Relaxed structures from a DFT study of SiMe3(NMe2) adsorbed on diamond(111), with one H on each top C atom

They can include metastable forms and reference structures, such as a clean host or a free molecule. Learned potentials proposed many of the starting structures, and made any amorphous part.

A slab (C101H47NSi), relaxed in r2SCAN+rVV10 with the first 48 atoms held:
150
Lattice="10.0616 0 0 -5.0308 8.7136 0 0 0 28" pbc="T T F"
H 1.258 0.726 5
H 3.773 0.726 5
H 6.288 0.726 5
H 8.804 0.726 5
H 0 2.905 5
H 2.515 2.905 5
H 5.031 2.905 5
H 7.546 2.905 5
H -1.258 5.083 5
H 1.258 5.083 5
H 3.773 5.083 5
H 6.288 5.083 5
H -2.515 7.261 5
H 0 7.261 5
H 2.515 7.261 5
H 5.031 7.261 5
C 1.258 0.726 6.101
C 3.773 0.726 6.101
C 6.288 0.726 6.101
C 8.804 0.726 6.101
C 0 2.905 6.101
C 2.515 2.905 6.101
C 5.031 2.905 6.101
C 7.546 2.905 6.101
C -1.258 5.083 6.101
C 1.258 5.083 6.101
C 3.773 5.083 6.101
C 6.288 5.083 6.101
C -2.515 7.261 6.101
C 0 7.261 6.101
C 2.515 7.261 6.101
C 5.031 7.261 6.101
C 0 0 6.615
C 2.515 0 6.615
C 5.031 0 6.615
C 7.546 0 6.615
C -1.258 2.178 6.615
C 1.258 2.178 6.615
C 3.773 2.178 6.615
C 6.288 2.178 6.615
C -2.515 4.357 6.615
C 0 4.357 6.615
C 2.515 4.357 6.615
C 5.031 4.357 6.615
C -3.773 6.535 6.615
C -1.258 6.535 6.615
C 1.258 6.535 6.615
C 3.773 6.535 6.615
C 0 0 8.155
C 2.515 0 8.155
C 5.031 0 8.155
C 7.546 0 8.155
C -1.258 2.178 8.155
C 1.258 2.178 8.155
C 3.773 2.178 8.155
C 6.288 2.178 8.155
C -2.516 4.357 8.155
C 0 4.357 8.155
C 2.515 4.357 8.155
C 5.031 4.357 8.155
C -3.773 6.535 8.155
C -1.258 6.535 8.155
C 1.258 6.535 8.155
C 3.773 6.535 8.155
C 0 1.452 8.668
C 2.515 1.452 8.668
C 5.031 1.452 8.668
C 7.546 1.452 8.668
C -1.258 3.631 8.667
C 1.258 3.631 8.668
C 3.773 3.631 8.668
C 6.288 3.631 8.668
C -2.516 5.809 8.668
C 0 5.809 8.668
C 2.515 5.809 8.668
C 5.031 5.809 8.668
C -3.773 7.987 8.667
C -1.258 7.987 8.668
C 1.257 7.987 8.667
C 3.773 7.987 8.668
C 0 1.452 10.216
C 2.515 1.452 10.215
C 5.031 1.452 10.215
C 7.546 1.452 10.216
C -1.258 3.631 10.214
C 1.258 3.631 10.215
C 3.773 3.631 10.216
C 6.289 3.631 10.215
C -2.516 5.809 10.215
C 0 5.809 10.215
C 2.515 5.809 10.215
C 5.031 5.809 10.215
C -3.773 7.987 10.212
C -1.258 7.987 10.215
C 1.257 7.987 10.214
C 3.774 7.987 10.216
C 1.259 0.725 10.703
C 3.773 0.727 10.702
C 6.288 0.726 10.702
C 8.804 0.726 10.703
C 0 2.905 10.701
C 2.515 2.904 10.702
C 5.031 2.904 10.702
C 7.546 2.905 10.702
C -1.258 5.083 10.702
C 1.258 5.083 10.702
C 3.773 5.083 10.703
C 6.288 5.083 10.702
C -2.516 7.262 10.703
C 0 7.261 10.702
C 2.515 7.261 10.701
C 5.032 7.261 10.703
H 1.264 0.714 11.806
H 3.772 0.728 11.805
H 6.288 0.725 11.807
H 8.802 0.725 11.808
H -0.001 2.912 11.805
H 2.513 2.903 11.808
H 5.031 2.904 11.807
H 7.547 2.905 11.807
H -1.256 5.082 11.806
H 1.258 5.083 11.807
H 3.773 5.085 11.808
H 6.287 5.083 11.806
H -2.527 7.268 11.806
H 0.002 7.261 11.807
H 2.509 7.26 11.804
H 5.044 7.264 11.806
H 0.169 1.644 13.623
H 3.692 7.464 13.668
H -2.559 5.954 13.797
H -1.438 8.045 13.782
H 2.804 0.786 14.395
H 5.865 5.811 14.437
N -3.395 7.753 14.48
C -3.238 6.313 14.579
C -2.111 8.426 14.56
C 0.156 1.562 14.711
C 3.755 7.564 14.753
H -0.78 2.003 15.065
H 0.971 2.174 15.105
H 2.865 8.104 15.088
H 3.707 6.563 15.187
Si -4.767 8.493 15.259
H -2.819 5.99 15.547
H -1.605 8.278 15.529
C -4.616 8.445 17.129
H 1.309 0.261 17.469
H 5.508 7.419 17.499
H 9.615 0.202 17.61

A slab (C101H47NSi), relaxed in r2SCAN+rVV10 with the first 48 atoms held:
150
Lattice="10.0616 0 0 -5.0308 8.7136 0 0 0 28" pbc="T T F"
H 1.258 0.726 5
H 3.773 0.726 5
H 6.288 0.726 5
H 8.804 0.726 5
H 0 2.905 5
H 2.515 2.905 5
H 5.031 2.905 5
H 7.546 2.905 5
H -1.258 5.083 5
H 1.258 5.083 5
H 3.773 5.083 5
H 6.288 5.083 5
H -2.515 7.261 5
H 0 7.261 5
H 2.515 7.261 5
H 5.031 7.261 5
C 1.258 0.726 6.101
C 3.773 0.726 6.101
C 6.288 0.726 6.101
C 8.804 0.726 6.101
C 0 2.905 6.101
C 2.515 2.905 6.101
C 5.031 2.905 6.101
C 7.546 2.905 6.101
C -1.258 5.083 6.101
C 1.258 5.083 6.101
C 3.773 5.083 6.101
C 6.288 5.083 6.101
C -2.515 7.261 6.101
C 0 7.261 6.101
C 2.515 7.261 6.101
C 5.031 7.261 6.101
C 0 0 6.615
C 2.515 0 6.615
C 5.031 0 6.615
C 7.546 0 6.615
C -1.258 2.178 6.615
C 1.258 2.178 6.615
C 3.773 2.178 6.615
C 6.288 2.178 6.615
C -2.515 4.357 6.615
C 0 4.357 6.615
C 2.515 4.357 6.615
C 5.031 4.357 6.615
C -3.773 6.535 6.615
C -1.258 6.535 6.615
C 1.258 6.535 6.615
C 3.773 6.535 6.615
C 0 0 8.155
C 2.515 0 8.155
C 5.031 0 8.155
C 7.546 0 8.155
C -1.258 2.178 8.155
C 1.258 2.178 8.155
C 3.773 2.178 8.155
C 6.288 2.178 8.155
C -2.515 4.357 8.155
C 0 4.357 8.155
C 2.515 4.357 8.155
C 5.031 4.357 8.155
C -3.773 6.535 8.155
C -1.258 6.535 8.155
C 1.258 6.535 8.155
C 3.773 6.535 8.155
C 0 1.452 8.668
C 2.516 1.452 8.667
C 5.031 1.452 8.668
C 7.546 1.452 8.668
C -1.258 3.631 8.668
C 1.258 3.631 8.668
C 3.773 3.63 8.667
C 6.288 3.631 8.668
C -2.515 5.809 8.668
C 0 5.809 8.667
C 2.515 5.809 8.668
C 5.031 5.809 8.667
C -3.773 7.987 8.667
C -1.258 7.987 8.668
C 1.258 7.987 8.667
C 3.773 7.987 8.668
C 0 1.452 10.215
C 2.516 1.452 10.214
C 5.031 1.452 10.216
C 7.546 1.452 10.215
C -1.258 3.631 10.215
C 1.258 3.631 10.216
C 3.773 3.63 10.214
C 6.288 3.631 10.215
C -2.516 5.809 10.214
C 0 5.809 10.215
C 2.515 5.809 10.215
C 5.031 5.809 10.214
C -3.773 7.987 10.213
C -1.258 7.987 10.215
C 1.258 7.987 10.215
C 3.773 7.987 10.215
C 1.259 0.725 10.7
C 3.773 0.726 10.702
C 6.288 0.726 10.702
C 8.803 0.726 10.701
C 0 2.904 10.703
C 2.516 2.904 10.702
C 5.031 2.905 10.702
C 7.546 2.905 10.702
C -1.258 5.083 10.7
C 1.258 5.083 10.703
C 3.774 5.082 10.7
C 6.288 5.083 10.703
C -2.516 7.261 10.703
C 0 7.261 10.701
C 2.515 7.261 10.702
C 5.032 7.262 10.702
H 1.264 0.723 11.804
H 3.772 0.726 11.807
H 6.289 0.725 11.807
H 8.799 0.726 11.805
H -0.001 2.904 11.808
H 2.516 2.904 11.807
H 5.03 2.906 11.807
H 7.546 2.905 11.807
H -1.255 5.084 11.805
H 1.258 5.083 11.807
H 3.775 5.078 11.804
H 6.285 5.089 11.806
H -2.527 7.259 11.805
H 0.002 7.261 11.806
H 2.513 7.263 11.806
H 5.041 7.261 11.806
H 0.091 0.57 13.694
H 3.766 6.342 13.655
H -2.375 5.028 13.852
H -1.399 7.187 13.854
H -2.295 8.586 14.45
H 6.059 4.768 14.483
N -3.34 6.763 14.532
C 6.979 5.337 14.63
C -2.106 7.525 14.622
C 3.819 6.397 14.744
C 0.056 0.471 14.782
H 9.147 0.846 15.118
H 3.833 5.377 15.133
H 2.896 6.865 15.097
H 0.821 1.126 15.205
Si 5.294 7.401 15.299
H -2.647 5.043 15.6
H -1.603 7.417 15.597
C 5.414 7.319 17.17
H 5.526 6.288 17.517
H -3.791 7.888 17.541
H 4.518 7.729 17.646

A slab (C101H47NSi), relaxed in r2SCAN+rVV10 with the first 48 atoms held:
150
Lattice="10.0616 0 0 -5.0308 8.7136 0 0 0 28" pbc="T T F"
H 1.258 0.726 5
H 3.773 0.726 5
H 6.288 0.726 5
H 8.804 0.726 5
H 0 2.905 5
H 2.515 2.905 5
H 5.031 2.905 5
H 7.546 2.905 5
H -1.258 5.083 5
H 1.258 5.083 5
H 3.773 5.083 5
H 6.288 5.083 5
H -2.515 7.261 5
H 0 7.261 5
H 2.515 7.261 5
H 5.031 7.261 5
C 1.258 0.726 6.101
C 3.773 0.726 6.101
C 6.288 0.726 6.101
C 8.804 0.726 6.101
C 0 2.905 6.101
C 2.515 2.905 6.101
C 5.031 2.905 6.101
C 7.546 2.905 6.101
C -1.258 5.083 6.101
C 1.258 5.083 6.101
C 3.773 5.083 6.101
C 6.288 5.083 6.101
C -2.515 7.261 6.101
C 0 7.261 6.101
C 2.515 7.261 6.101
C 5.031 7.261 6.101
C 0 0 6.615
C 2.515 0 6.615
C 5.031 0 6.615
C 7.546 0 6.615
C -1.258 2.178 6.615
C 1.258 2.178 6.615
C 3.773 2.178 6.615
C 6.288 2.178 6.615
C -2.515 4.357 6.615
C 0 4.357 6.615
C 2.515 4.357 6.615
C 5.031 4.357 6.615
C -3.773 6.535 6.615
C -1.258 6.535 6.615
C 1.258 6.535 6.615
C 3.773 6.535 6.615
C 0 0 8.155
C 2.515 0 8.155
C 5.031 0 8.155
C 7.546 0 8.155
C -1.258 2.178 8.155
C 1.258 2.178 8.155
C 3.773 2.178 8.155
C 6.288 2.178 8.155
C -2.515 4.357 8.155
C 0 4.357 8.155
C 2.515 4.357 8.155
C 5.031 4.357 8.155
C -3.773 6.535 8.155
C -1.258 6.535 8.155
C 1.258 6.535 8.155
C 3.773 6.535 8.155
C 0 1.452 8.668
C 2.515 1.452 8.668
C 5.031 1.452 8.667
C 7.546 1.452 8.667
C -1.258 3.631 8.668
C 1.258 3.631 8.668
C 3.773 3.631 8.668
C 6.288 3.631 8.667
C -2.515 5.809 8.668
C 0 5.809 8.668
C 2.515 5.809 8.668
C 5.031 5.809 8.668
C -3.773 7.987 8.668
C -1.258 7.987 8.668
C 1.257 7.987 8.668
C 3.773 7.988 8.667
C 0 1.452 10.216
C 2.515 1.452 10.215
C 5.031 1.452 10.215
C 7.546 1.452 10.215
C -1.258 3.631 10.215
C 1.257 3.631 10.215
C 3.773 3.631 10.216
C 6.288 3.631 10.214
C -2.515 5.809 10.214
C -0.001 5.809 10.215
C 2.515 5.809 10.215
C 5.031 5.809 10.215
C -3.773 7.987 10.215
C -1.258 7.987 10.216
C 1.257 7.987 10.216
C 3.772 7.988 10.214
C 1.258 0.726 10.703
C 3.773 0.727 10.701
C 6.288 0.726 10.702
C 8.803 0.726 10.702
C -0.001 2.905 10.702
C 2.515 2.905 10.702
C 5.031 2.905 10.702
C 7.546 2.904 10.7
C -1.258 5.083 10.705
C 1.258 5.083 10.701
C 3.773 5.083 10.703
C 6.289 5.083 10.702
C -2.516 7.261 10.703
C 0 7.261 10.703
C 2.515 7.261 10.702
C 5.03 7.262 10.7
H 1.259 0.725 11.808
H 3.773 0.734 11.804
H 6.287 0.726 11.807
H 8.803 0.725 11.807
H -0.001 2.904 11.807
H 2.515 2.904 11.807
H 5.032 2.904 11.807
H 7.542 2.904 11.804
H -1.263 5.09 11.809
H 1.259 5.086 11.804
H 3.773 5.084 11.808
H 6.294 5.08 11.806
H -2.515 7.256 11.806
H 0.001 7.256 11.807
H 2.516 7.261 11.807
H 5.025 7.266 11.803
H 5.953 6.606 13.647
H -1.206 8.239 13.633
H 0.306 4.495 13.841
H -1.758 3.352 13.873
H 6.842 4.128 14.486
N -1.487 5.318 14.548
H 0.444 6.144 14.455
C -2.144 4.028 14.646
C -0.045 5.182 14.621
C 6.033 6.748 14.727
C -1.333 8.233 14.717
H 3.135 0.415 14.992
H 5.587 7.717 14.968
H 5.425 5.982 15.213
H -0.344 8.319 15.172
Si -2.245 6.702 15.281
H -1.985 3.534 15.619
H 0.304 4.781 15.588
C -2.196 6.627 17.155
H -2.714 5.74 17.53
H -1.169 6.593 17.527
H -2.678 7.5 17.601
